Calculated properties

| Formula | Symmetry | Case | Functional | Remark | Result | lab value |
|---|---|---|---|---|---|---|
| FeNb8 | I4/mmm | - | PBEsol | without LO-TO splitting | highest Γ-point phonon frequency 236 cm⁻¹ | - |
| Zr2W2Se3Te5 | P3m1 | - | optB88-vdW | doubtful: it includes the strain energy of another functional's geometry | heat of formation -0.53 eV atom⁻¹ | - |
| cubic perovskite barium zirconate | - | -3% (110) biaxial strain | HSE06 | - | calculated energy band gap 4.58 eV | unstrained BaZrO3 (cubic perovskite, Pm-3m): band gap = 5.3 eV |
| Mg2GdNi9 | R-3m | - | MS-B86bl | - | N(E) within ~0.4 eV of EF 0.925 states/eV per atom; spin polarization around the Fermi energy -30.20 %; highest spin magnetic moment among all atomic sites 6.827 Bohr magnetons | - |
| TaZr2Sb | P4/mmm | - | BLYP | - | calculated energy band gap 0.00 eV | - |
| Ir3MnNb2 | Cmmm | 120° spin spiral | r2SCAN | doubtful | energy relative to the ferromagnetically initialized state 129.3 meV per Mn atom | - |
| Al5Ga2P4As3 | R3m | using the In2Al5P4As3 cell parameters | HSE06 | - | calculated min. direct gap 2.090 eV | - |
| Cu3MoTi4 | P4/mmm | uniaxial [100] strain of -2.4% | PBEsol | - | average volume per atom 14.3 Å^3/atom | - |
| Au2Pd6Mo | C2/m | - | HSE06 | - | calculated energy band gap 0.00 eV | - |
| Zn3Cd3S2Se4 | P3m1 | - | mBJ | - | harmonic mean of the directional hole effective masses 0.607 m0 | - |
| Al5NAs2Bi2 | R3m | - | rVV10 | - | N(E) within ~0.2 eV of EF 0.181 states/eV per atom | - |
| Al4Ga2InSc3P10 | C2 | - | PBEsol | - | heat of formation -0.57 eV atom⁻¹ | - |
| RhGe2 | Fm-3m | - | PET-MAD-S 1.6 (machine-learned potential) | - | VRH shear modulus G 12.50 GPa; polycrystalline Young's modulus (Hill) 36.28 GPa; elastic stiffness coefficient c11 135.1 GPa; elastic stiffness coefficient c12 118.6 GPa; elastic stiffness coefficient c44 16.48 GPa; Poisson's ratio (Voigt–Reuss–Hill average) 0.451 | - |
| BaZn2As2 | P-3m1 | +2% biaxial strain in the (0001) plane, other dimensions held | r²SCAN-L | - | onset of the high-absorption region (α ≥ 10/μm) 1.571 eV; reflectance (589 nm) 41.52 %; index of refraction n for 589 nm light 3.945; extinction coefficient k at 589 nm 1.590; index of refraction n for 193 nm light 1.019; extinction coefficient k at 193 nm 2.138 | - |
| RuW2 | P-3m1 | using the V2Ru cell parameters | PBEsol | - | bulk modulus B0 574 GPa | - |
| InTi8C4 | I4/m | - | PET-OMAD-S (machine-learned potential) | - | heat of formation -0.74 eV atom⁻¹ | - |